Computed values

With r2SCAN+rVV10//rev-vdW-DF2, we obtain for Ti(CH3C(CH2)CH3)I3 adsorbed on Al-terminated Al3Ti(110) (remark: the same calculation in rev-vdW-DF2 missed its lab check; may include the slab's own magnetism; some starts fell apart, so it may be short-lived) a formation energy relative to Ti(s), CH4(g), HI(g) and H2(g) of -2.54 eV.
With rev-vdW-DF2, we obtain for the Ni(CH3C(O)CC(CH3)O) fragment adsorbed on the (110) surface of NiAl terminated by both aluminum and nickel (remark: this method missed its lab check) a formation energy relative to Ni(s), CH4(g), H2O(g) and H2(g) of 4.99 eV.
With optB88-vdW//rev-vdW-DF2, we obtain for IrO(CH2CHCH2) on the (211) surface of iridium (remark: the same calculation in rev-vdW-DF2 missed its lab check) a formation energy relative to Ir(s), CH4(g), H2O(g) and H2(g) of 2.01 eV.
With DFT (r2SCAN), we obtain for Cl on O's site in amorphous Ga-Zn oxide (Ga:Zn = 1:5) (at an O site originally bonded to Ga at 1.82 Å, Ga at 1.84 Å, Zn at 1.98 Å, Fermi level at the conduction band minimum, against ½Cl2 and ½O2) (remark: a learned potential made the glass; not checked against measurements; one site in one model) a formation energy in charge state +1 of 1.89 eV.
With DFT (r2SCAN), we obtain for the O-site Cl dopant in amorphous InGaZnO (In/Ga/Zn = 1/2/1) (O site with initial bond lengths O–Ga 1.95 and 1.98 Å, O–Zn 2.03 Å, O–In 2.16 Å, Fermi level at the CBM, chemical potentials from ½Cl2 and ½O2) (remark: a learned potential made the glass; not checked against measurements; one site in one model; in a larger cell the conduction band may take its electrons) a formation energy in charge state -1 of 2.82 eV.
Calculations on the cyclo[CH(O)CHCHCHCH] surface species on molybdenum (110) with optB88-vdW//rev-vdW-DF2 (remark: the same calculation in rev-vdW-DF2 missed its lab check) yield an E_form (ref. H2O(g), CH4(g), H2(g)) of 3.36 eV.
Calculations on oxygen interstitial in a-Ga2O3 (Fermi level at the CBM, chemical potential set by ½O2, site forming a peroxide-type O–O dimer in the 0 charge state, with Ga neighbors at 1.95 and 1.97 Å from one atom and 1.91 and 2.03 Å from the other) with hybrid DFT (HSE06) (remark: a learned potential made the glass; not checked against measurements, and a related check on crystals missed; a single hole may be bound too weakly; one site in one model) yield a formation energy in charge state -1 of -0.32 eV.
Calculations on O_i in a-In-Ga-Zn-O (In:Ga:Zn = 5:1:6) (at a site where it rests at charge 0 as a peroxide ion, with O bonded to In at 2.24 Å, In at 2.31 Å, Zn at 2.42 Å, and O bonded to In at 2.20 Å, In at 2.31 Å, In at 2.35 Å, Fermi level at the conduction band minimum, against ½O2) with DFT (r2SCAN) (remark: a learned potential made the glass; not checked against measurements, and a related check on crystals missed; a single hole may be bound too weakly; one site in one model) yield a formation energy in charge state -1 of -0.20 eV.
With DD-PBE0, we obtain for amorphous InGaZnO4 (quenching rate = 270 K/ps) containing one interstitial O2 molecule (site beside a cavity, triplet O2 when q = 0, no metal–O bond at either end, n-type limit with EF at the CBM, vs. O2 gas) (remark: a learned potential made the glass; not checked against measurements, and a related check on crystals missed; without dispersion; one site in one model) a formation energy in charge state 0 of 0.83 eV.
Calculations on CCHC on the (111) surface of nickel with rev-vdW-DF2 (remark: this method missed its lab check) yield a ΔEf [CH4(g)/H2(g) reference] of 4.27 eV.
Calculations on CCHCHC(CH)CHC on the (0001) surface of ruthenium with RPBE//rev-vdW-DF2 (remark: the same calculation in rev-vdW-DF2 missed its lab check) yield a ΔEf [CH4(g)/H2(g) reference] of 8.80 eV.
With r2SCAN+rVV10//rev-vdW-DF2, we obtain for Mo(HN(CH3)2)N adsorbed on Mo/N-terminated β-Mo2N(001) (remark: the same calculation in rev-vdW-DF2 missed its lab check; the program warned about an electronic state) a formation energy relative to Mo(s), CH4(g), NH3(g) and H2(g) of 1.63 eV.
Calculations on substitutional F on the O site in amorphous In-Zn-O (In:Zn = 2:1) (on a fourfold O site with Zn (1.96, 2.04 Å) and In (2.13, 2.20 Å) neighbors in the pristine host, Fermi energy at the conduction band edge, with respect to ½F2 and ½O2) with HISS (remark: a learned potential made the glass; not checked against measurements; one site in one model) yield a formation energy in charge state +1 of -0.91 eV.
Calculations on V_O near the interface of m-HfO2 (001) over amorphous SiO2 (4.8 Å into the amorphous SiO2 from interface 1, at a site bonded to 2 Si, Fermi level at the VBM of monoclinic HfO2, against O2 molecules) with DFT (r2SCAN) (remark: one site in one model; not checked against measurements) yield a defect formation energy in charge state +2 of 4.20 eV, a defect formation energy in charge state +1 of 5.15 eV and a defect formation energy in charge state 0 of 5.66 eV.
Calculations on the CH3N/HfSi(210) adsorption system (Si-terminated surface, crystal axes chosen so that b < c < a) with rev-vdW-DF2 (remark: this method missed its lab check) yield an E_form (ref. CH4(g), NH3(g), H2(g)) of -0.26 eV.
Calculations on ZnF on the (110) surface of tungsten with optB88-vdW//rev-vdW-DF2 (remark: the same calculation in rev-vdW-DF2 missed its lab check; some starts fell apart, so it may be short-lived) yield a reaction energy of formation from solid zinc, gaseous HF and gaseous H2 of -1.41 eV.
Calculations on near-interfacial oxygen vacancy in the Si4O5N2/Si(001) system (a-Si4O5N2, 4.3 Å from interface 1, 2-Si-bonded site, EF at Si VBM, chemical potential from the O2 molecule) with DFT (r2SCAN) (remark: one site in one model; not checked against measurements) yield a defect formation energy in charge state +2 of 8.52 eV, a defect formation energy in charge state +1 of 8.05 eV and a defect formation energy in charge state 0 of 5.61 eV.
Calculations on interstitial Cl in amorphous In-Zn-O with an In/Zn atomic ratio of 5/1 (where the charge -1 state is a chloride ion with Cl bound to one In at 2.55 Å and another at 2.89 Å, Fermi energy at the conduction band edge, relative to half a Cl2 molecule) with HSE06 (relaxed in HSE06) (remark: a learned potential made the glass; not checked against measurements; one site in one model) yield a formation energy in charge state -1 of -0.60 eV.
Calculations on the cyclo[CH2CH2CH2CH2CH2CH] surface species on platinum (111) with RPBE//rev-vdW-DF2 (remark: the same calculation in rev-vdW-DF2 missed its lab check) yield a ΔEf [CH4(g)/H2(g) reference] of 5.62 eV.
With DD-PBE0, we obtain for a molecule of H2 occupying an interstice in an amorphous oxide of In and Ga in the atomic ratio 1:5 (EF at the conduction band minimum, H2 gas reservoir, average for sites adjoining voids) (remark: a learned potential made the glass; not checked against measurements) a ΔEf of undissociated H2 in the 0 charge state of 0.25 eV.
With rev-vdW-DF2, we obtain for Si-terminated PtSi(011) slab (axes b < a < c) carrying adsorbed CH3CCHCH (remark: this method missed its lab check) a ΔEf [CH4(g)/H2(g) reference] of 3.33 eV.
Calculations on CHNH adsorbed on the Si-terminated NiSi2(111) surface with rev-vdW-DF2 (remark: this method missed its lab check) yield an E_form (ref. CH4(g), NH3(g), H2(g)) of 1.70 eV.
With rev-vdW-DF2, we obtain for MoH adsorbed on Si-terminated hexagonal MoSi2(10-11) (remark: this method missed its lab check) a formation energy from bulk Mo and gaseous H2 of 0.84 eV.
With rev-vdW-DF2, we obtain for Sc(cyclo[CCHCHCHCH])Cp2 adsorbed on Al/Sc-terminated Al3Sc(111) (remark: this method missed its lab check; the surface itself rearranges) a reaction energy of formation from solid scandium, gaseous CH4 and gaseous H2 of 12.67 eV.